Simulation summary

MgNiSi₂ (P2₁/m, monoclinic)
functional: r²SCAN
average Mg Bader charge: 1.63 e
average Ni Bader charge: -1.09 e
average Si Bader charge: -0.27 e

NpFe4Al8 (I4/mmm), 237Np Mössbauer spectrum
functional: r²SCAN
Np Mössbauer isomer shift with respect to NpAl₂: 4 mm/s

BaZrO3 (I4/mcm)
functional: r²SCAN
Vzz at the Ba nucleus: -0.25 ×10²¹ V/m²
electric field gradient asymmetry η at the barium nucleus: 0.00
magnitude of CQ(Ba): 1.45 MHz
highest Ba NQR frequency: 0.725 MHz
Vzz at the Zr nucleus: 0.008 ×10²¹ V/m²
electric field gradient asymmetry η at the zirconium nucleus: 0.00

MgTiSn₄ (I4/mcm, tetragonal)
functional: r²SCAN
magnitude of CQ(Ti): 13.2 MHz
highest Ti NQR frequency: 2.83 MHz
Vzz at the Sn nucleus: -22.0 ×10²¹ V/m²
electric field gradient asymmetry η at the tin nucleus: 0.36

Ba₂ZnTeSe₅ (Cmc2₁, orthorhombic)
functional: r²SCAN+rVV10
average QTAIM atomic volume of Ba: 26.8 Å³
average QTAIM atomic volume of Zn: 15.2 Å³
average QTAIM atomic volume of Te: 22.8 Å³
average QTAIM atomic volume of Se: 33.4 Å³

Li₂EuGeSeS₃ (Cm, monoclinic)
functional: r²SCAN shifted to the HSE06 gap
RI (long-wavelength limit): 2.21
high-frequency dielectric constant ε∞: 4.90
real part of the complex refractive index at 589 nm: 2.39
long-wavelength birefringence: 0.058
birefringence at 589 nm: 0.084
direct absorption onset at α = 1 μm⁻¹: 2.17 eV

KNaMg2Sb2 (P4mm)
functional: r²SCAN+rVV10
number of electrons in occupied 3p states per K atom: 6.0
DOS-weighted average of E − E_VBM over occupied K 3p states: -14.27 eV
number of electrons in occupied 5s states per Sb atom: 1.8
DOS-weighted average of E − E_VBM over occupied Sb 5s states: -8.50 eV
number of electrons in occupied 5p states per Sb atom: 4.9
DOS-weighted average of E − E_VBM over occupied Sb 5p states: -1.53 eV

Na5CoO2S (P4/mmm)
functional: r²SCAN
Vzz at the Co nucleus: 6.63 ×10²¹ V/m²
electric field gradient asymmetry η at the cobalt nucleus: 0.00
magnitude of CQ(Co): 67.3 MHz
highest Co NQR frequency: 14.4 MHz
Vzz at the O nucleus: 0.71 ×10²¹ V/m²
electric field gradient asymmetry η at the oxygen nucleus: 0.00